First-principles data

At the r²SCAN with a full core hole level, an O atom (neighbours In at 2.03 Å (which has 4 O), In at 2.05 Å (4 O), In at 2.17 Å (6 O); 2.59 Å from the defect) at an O vacancy (charge +2; the missing O was bonded to 4 In; nearest metals In at 2.4 Å, In at 2.5 Å, In at 2.5 Å, In at 2.7 Å and Zn at 3.5 Å) in amorphous indium-zinc oxide (2:1 In:Zn) (1 eV smearing, energy calibration from the experimental ZnO peak position) (remark: such values missed their lab check; a learned potential made the glass) shows an oxygen K-edge XAS onset (0.25 Mb cross-section threshold) of 530.96 eV, a centre of gravity of the oxygen K-edge X-ray absorption spectrum over 528–548 eV of 538.26 eV, an O K-edge XANES peak energy (peak 1 of 3) of 535.4 eV, an O K-edge XAS peak position (peak 2 of 3) of 539.7 eV and an O K-edge absorption peak energy (3rd of 3 peaks) of 546.3 eV.

According to TASK, an O vacancy near the interface of amorphous ZrO2 on amorphous SiO2 (4.1 Å into the amorphous SiO2 from interface 2, at a site bonded to 2 Si) (remark: one site in one model; not converged with the cell's size; the same calculation in HSE06 missed its lab check) has an effective electron correlation energy, U_eff, of the defect in charge state +1 of -1.46 eV.